We ran HSE06 on r²SCAN geometries on cubic BN (F-43m) with O on 1.56% of the N sites (1.3×10²¹ cm⁻³) (periodic array of neutral dopants, at the undoped r2SCAN lattice, no spin-orbit coupling) (remark: not checked against measurements; the mass is rough, as the band is strongly mixed) and found that its doped-to-undoped band velocity ratio at the Fermi surface, corrected for supercell band folding is 0.99. When InGaZnO₄:La (R3m) at a doping concentration of 7.7×10²⁰ cm⁻³ (6.25% of In replaced) (crystal with separate Ga and Zn layers, neutral dopants in a periodic supercell, undoped r2SCAN lattice parameters, without SOC) is calculated with LAK on r²SCAN geometries (remark: not checked against measurements), the conduction electron group velocity as a fraction of the undoped band's at the filling level for one electron per dopant atom, corrected for folding by the dopant superlattice is 1.01, the unfolded conduction-band spectral weight at the Fermi level expected for one electron per dopant is 96 %, the La contribution to the conduction band at the energy reached by filling it with one electron per dopant is 0.2 % and the projected weight of the undoped conduction band on the atom to be replaced, at the level one electron per dopant would reach is 1.8 %.